cesium sodium gadolinium chloride (Cs2NaGdCl6) (space group Fm-3m, no. 225) was studied in HSE06 hybrid DFT, where its theoretical least direct gap equals 6.32 eV.

Within r2SCAN meta-GGA, CsIF8 (space group I4mm, no. 107) is found to have a density of 3.97 g/cm³ and a cohesive energy of 2.69 eV/atom.

Within HSE06 hybrid DFT, YRbS4 (space group P4/nbm, no. 125) is found to have a theoretical band gap of 2.01 eV.

Within DFT (PBE), zinc metaphosphate (ZnP2O6) (space group I4122, no. 98) is found to have a theoretical least direct gap of 4.87 eV.